Computed values

Within M06-2X, Pd(S) (site 8 of 8) in AsS2 in P21, #4 (site fraction 1/16) is found to have a computed widest gap near the Fermi level of 3.775 eV and a computed gap between filled and empty levels of 3.775 eV.